First-principles data

According to DFT (r2SCAN), Ti6Pb2O (space group P-3m1) has a volume of 16.6 Å³ per atom.
According to r2SCAN+rVV10, the yttrium nitride Y4N3 (space group #166) has a volume of 17.2 Å³ per atom.
According to DFT (r2SCAN), ordered Ba0.125Ca0.875NbF6 (space group #1) has a volume of 18.4 Å³ per atom.
According to DFT (r2SCAN), VPt2N (space group R3m) has a volume of 12.1 Å³ per atom.